Simulation summary

ordered Hf0.5Zr0.5O2 in Pc, nearest-neighbor Mg_Hf–v_O pair, polar orthorhombic phase, Hf and Zr in alternate (001) planes, charge -1, spin 1/2, on the O site with 2 Hf and 1 Zr at a mean 2.11 Å, about C1 symmetry, nucleus: O with 2 Hf at 2.12 to 2.24 Å and 2 Zr at 2.15 to 2.23 Å, 2.23 Å from the atom with the most spin | HSE | net p spin on the atom (in its PAW sphere): 0.005 electrons
monoclinic hafnium oxide, nearest-neighbor S_O–v_Hf pair, charge -1, spin 1/2, on the O site with 3 Hf at a mean 2.08 Å, about C1 symmetry, nucleus: O with 1 S at 1.61 Å and 2 Hf at 2.12 to 2.32 Å, 1.61 Å from the atom with the most spin | HSE (remark: this charge is never the stable one) | net p spin on the atom (in its PAW sphere): 0.072 electrons
low quartz (silica), nearest-neighbor B_Si–Zr_Si pair, charge 0, spin 1/2, about C1 symmetry, nucleus: O with 1 B at 1.49 Å and 1 Si at 1.64 Å, 2.09 Å from the atom with the most spin | HSE | net p spin on the atom (in its PAW sphere): 0.325 electrons
zinc oxide (ZnO), Re_Zn, charge +3, spin 1, about C3v symmetry, nucleus: O with 3 Zn at 1.98 to 1.99 Å and 1 Re at 2.10 Å, 2.1 Å from the atom with the most spin | HSE | net p spin on the atom (in its PAW sphere): 0.002 electrons